Simulation summary

A neutral Sc-on-Zn antisite (next to 8 Sc, 3 Si and 3 Zn) in Sc4Zn3Si (space group R-3m) (32-atom cell, from the pure elements) was studied in HSE06 (remark: doubtful: it includes the strain energy of another functional's geometry), where its formation energy equals 1.63 eV.

Within GGA-PBEsol, a neutral missing oxygen atom (4-fold site) in TaCrSr2O6 (space group I4/m, #87) (30-atom supercell, referenced to the pure elements) (remark: not the ground state) is found to have a formation energy of 5.77 eV.

Within r²SCAN, a neutral missing titanium atom (next to 6 N) in GaTi3CN (space group P-3m1, #164) (48-atom supercell, referenced to the pure elements) is found to have a formation energy of 3.12 eV.

Within HSE06, a neutral mercury-on-cadmium antisite (site 3 of 3) in HgCd3Se2Te2 (space group Pm, #6) (32-atom supercell, referenced to the pure elements) (remark: doubtful: it includes the strain energy of another functional's geometry) is found to have a formation energy of 0.69 eV.

A neutral missing hydrogen atom (site 4 of 4) in α′-aluminum hydride (in the aluminum-rich limit, using a cell of 72 atoms) was studied in GGA-PBEsol, where its formation energy equals 1.29 eV.

A neutral P vacancy in SrCuP (space group P-6m2) (24-atom cell, from the pure elements) was studied in MS-PBEl (remark: doubtful: it includes the strain energy of another functional's geometry), where its formation energy equals 3.37 eV.

Within GGA-PBEsol, a neutral titanium-on-copper antisite (4-fold site) in Cu3Ti3S8 (space group R-3m, #166) (28-atom supercell, referenced to the pure elements) is found to have a formation energy of -1.65 eV.

A neutral missing niobium atom (site 1 of 2) in TiNb2Ta4C7 (space group Cm, #8) (42-atom supercell, referenced to the pure elements) was studied in r²SCAN+rVV10+SOC (remark: doubtful: it includes the strain energy of another functional's geometry), where its formation energy equals 3.99 eV.